{"compound": "L10 GaMn", "space_group": "No. 123", "system": "substitutional molybdenum impurity at the manganese site, biaxial ε∥ = +1.5% on (001), 6.25% Mo", "method": "PBE", "density of states within about 0.4 eV of the Fermi level [states/eV per atom]": 0.537, "spin polarisation near the Fermi level [%]": -26.60, "net spin moment of the cell [μB]": 38.46, "largest spin moment on one atom [μB]": 2.627}
{"compound": "anyuiite (Pb2Au)", "method": "PBE", "density of states within about 0.4 eV of the Fermi level [states/eV per atom]": 0.402}
{"compound": "TaZrHf2O8", "space_group": "No. 38", "system": "neutral native tantalum interstitial, 24-atom supercell", "method": "r2SCAN", "remark": "doubtful", "density of states within about 0.4 eV of the Fermi level [states/eV per atom]": 0.263}
{"compound": "Hf5GaSn3", "space_group": "P63/mcm", "method": "LDA", "density of states within about 0.4 eV of the Fermi level [states/eV per atom]": 0.556}
{"compound": "Ge4Si3C", "space_group": "P3m1", "system": "Mn substituting for Si (site 1 of 3), 16.7% Mn", "method": "PBEsol", "remark": "doubtful", "density of states within about 0.4 eV of the Fermi level [states/eV per atom]": 0.228, "net spin moment of the cell [μB]": 3.495, "largest spin moment on one atom [μB]": 3.252}
{"compound": "1T-TiS2", "system": "substitutional bismuth impurity at the titanium site, on 1 of 9 sublattice sites", "method": "r²SCAN+D3(BJ)", "remark": "doubtful", "density of states within about 0.4 eV of the Fermi level [states/eV per atom]": 0.180}
{"compound": "CuSrP", "space_group": "No. 194", "system": "neutral phosphorus vacancy defect, 24-atom supercell", "method": "PBEsol", "density of states within about 0.4 eV of the Fermi level [states/eV per atom]": 0.264}
{"compound": "YMg2 Laves phase", "system": "neutral magnesium vacancy defect (site 1 of 2), 36-atom supercell", "method": "r2SCAN", "density of states within about 0.4 eV of the Fermi level [states/eV per atom]": 0.973}